First-principles data

r2SCAN predicts that the (101) surface of Ca2NiTeO6 (P21/c) has a specific surface energy of 1.30 J/m². r2SCAN gives MgZn2-type HfAl2 a mean atomic volume of 17.0 Å³ per atom.